| crystal | case | method | remark | isotropic ⁶⁹Ga hyperfine coupling a [MHz] | axial ⁶⁹Ga hyperfine coupling b (A∥ = a + 2b) [MHz] |
|---|---|---|---|---|---|
| GaN | substitutional arsenic on the nitrogen site (As$_\text{N}$), charge +1, spin 1/2, about C1 symmetry, nucleus: Ga with 3 N at 1.92 to 1.93 Å and 1 As at 2.28 Å, 2.28 Å from the atom with the most spin | r2SCAN on HSE06 geometries | the isotropic part lacks core polarization; in a test radical the isotropic part was over 25% off the all-electron value | -47.5 | 1.41 |